DFT results

With PBEsol ΔSCF on r2SCAN geometries, we obtain for the Se-Be pair (Se_{P}–Be_{In}) in InP (charge 0, atom: Se with 1 Be at 2.47 Å and 3 In at 2.71 Å, part of the defect) (remark: such values missed their lab check, which had only other elements; one k-point can split like atoms by about 0.3 eV) a ΔEB(Se 3d) relative to Se_P (q = +1) of -0.29 eV. With HSE06 ΔSCF on r2SCAN geometries, we obtain for the Zn-Se pair (Zn_{Ga}–Se_{As}) in GaAs (charge 0, atom: Se with 3 Ga at 2.52 to 2.53 Å and 1 Zn at 2.58 Å, part of the defect) (remark: such values missed their lab check, which had only other elements; one k-point can split like atoms by about 0.3 eV) a ΔEB(Se 3d) relative to Se_As (q = +1) of -0.41 eV.